Computed values

- La3Co3Sb (P63/m), Bi substituting for Sb, 1 in 4: DFT-r2SCAN ⟨d$_{NN}$⟩ (dopant site, 9-fold coordination) 3.515 Å, relative change in volume per atom 1.035 %
- molybdenum bismuth selenide (Mo$_6$BiSe$_8$) (R$\bar{3}$), substitutional W on the Mo site, 1 in 12: DFT-r2SCAN ⟨d$_{NN}$⟩ (dopant site, 9-fold coordination) 2.640 Å
- intermetallic CaMg$_5$Ga$_2$ (Immm), substitutional Ge on the Ga site, 1 in 6: DFT-r2SCAN ⟨d$_{NN}$⟩ (dopant site, 9-fold coordination) 2.897 Å, relative change in volume per atom -0.456 %
- vanadium aluminum selenide (V$_4$AlSe$_8$) (F$\bar{4}$3m), substitutional Mo on the vanadium site, 1 in 8: DFT-r2SCAN ⟨d$_{NN}$⟩ (dopant site, 9-fold coordination) 2.718 Å